W-substituted SnO₂ (P42/mnm, 3.12% of the Sn sublattice, dopant concentration 8.6×10²⁰ cm⁻³), neutral dopants arranged periodically, fixed undoped r2SCAN cell, without spin-orbit interaction
functional: TASK on r2SCAN geometries
remark: not checked against measurements; dopant states pin the Fermi level, so the carrier count is an estimate
mean energy of the lowest majority-spin W d level in the conduction band (above the valence band edge): 3.49 eV
bottom of the lowest majority-spin W d level in the conduction band (above the valence band edge): 3.47 eV
top of the lowest majority-spin W d level in the conduction band (above the valence band edge): 3.51 eV
filling of the lowest majority-spin W d level in the conduction band: 16 %
share on W of the lowest majority-spin W d level in the conduction band: 69 %

SnO2 (P42/mnm) with W on 2.08% of the Sn sites (5.7×10²⁰ cm⁻³), periodic array of neutral dopants, at the undoped r2SCAN lattice, no spin-orbit coupling
functional: LAK on r2SCAN geometries
remark: not checked against measurements
mean energy of the lowest majority-spin W d level in the conduction band (above the valence band edge): 3.24 eV
bottom of the lowest majority-spin W d level in the conduction band (above the valence band edge): 3.24 eV
top of the lowest majority-spin W d level in the conduction band (above the valence band edge): 3.26 eV
filling of the lowest majority-spin W d level in the conduction band: 0.0 %
share on W of the lowest majority-spin W d level in the conduction band: 66 %